Simulation summary

crystal & symmetry & method & remark & formation energy from the elements [eV per atom] \\
\hline
Ga4BN2As3 & R3m & PET-OMAD-S (machine-learned potential) & - & 0.24 \\
orthorhombic CuCo$_3$Hf$_8$ & C222, no. 21 & PBEsol & - & -0.25 \\
cubic SnOsNbLi & F$\bar{4}$3m, no. 216 & PET-OMAD-S (machine-learned potential) & - & -0.28 \\
trigonal Mo$_4$VS$_4$Se$_6$ & P3m1, no. 156 & PET-OMat-S (machine-learned potential) & doubtful: it includes the strain energy of another functional's geometry & -0.55 \\
orthorhombic AgPS & Pnma, no. 62 & r2SCAN & - & -0.17 \\
Ca2NiLi3Ga4 & P-4m2 & PBEsol & - & -0.28 \\
monoclinic ZrAg$_2$Sr$_2$Se$_4$S & Cm, no. 8 & r2SCAN & - & -1.46 \\
orthorhombic PdSrF$_5$ & Immm, no. 71 & SevenNet-0 (machine-learned potential) & doubtful: it relaxed to a cell whose proportions differ from the given one's by over 8% & -2.36 \\
monoclinic Ir$_2$NiSe$_4$ & C2/m, no. 12 & PBEsol & - & -0.20 \\
orthorhombic InNi$_2$Co$_2$U & Imm2, no. 44 & r2SCAN & doubtful: it includes the strain energy of another functional's geometry & -0.07 \\
cubic AlCuBaH$_6$ & F$\bar{4}$3m, no. 216 & PBEsol & - & -0.18 \\
triclinic GaAlSSe$_2$ & P1, no. 1 & PBEsol & - & -0.71 \\